Computed values

NaAgGaAlO<sub>4</sub> (I-4), I-4 site ordering, fraction of unlike pairs = 33%
functional: HSE06
remark: doubtful: it includes the strain energy of another functional's geometry
ΔE relative to the I-4 ordered structure (100% unlike pairs): -1.242 meV atom⁻¹

LiBGeS<sub>4</sub> (C2)
functional: WC
remark: doubtful: it includes the strain energy of another functional's geometry
ΔE relative to the I-4 ordered structure (100% unlike pairs): 126.8 meV atom⁻¹

CsRbOsO<sub>4</sub> (I-4), I-4 site ordering, fraction of unlike pairs = 78%
functional: r2SCAN
ΔE relative to the I-4 ordered structure (100% unlike pairs): -0.018 meV atom⁻¹

KGaGeO4 (C2)
functional: PBEsol
ΔE relative to the I-4 ordered structure (100% unlike pairs): 25.36 meV atom⁻¹

KGaSiS4 (I-4), I-4 order with 33% unlike pairs
functional: SevenNet-l3i5 (machine-learned potential)
ΔE relative to the I-4 ordered structure (100% unlike pairs): 44.58 meV atom⁻¹

AgAlGeO<sub>4</sub> (I-4), I-4 site ordering, fraction of unlike pairs = 33%
functional: SCAN
remark: doubtful: it includes the strain energy of another functional's geometry
ΔE relative to the I-4 ordered structure (100% unlike pairs): 52.60 meV atom⁻¹

Rb<sub>2</sub>CdGeSe<sub>4</sub> (I-4), I-4 site ordering, fraction of unlike pairs = 33%
functional: PBEsol
remark: doubtful: it relaxed to a cell whose proportions differ from the given one's by over 8%
ΔE relative to the I-4 ordered structure (100% unlike pairs): 90.81 meV atom⁻¹

K2InGaTe4 (I-4), I-4 order with 33% unlike pairs
functional: HSE06
remark: doubtful: the cells may differ in a second way, such as a distortion that only some of them made, so their differences needn't come from the stated change
ΔE relative to the I-4 ordered structure (100% unlike pairs): 0.245 meV atom⁻¹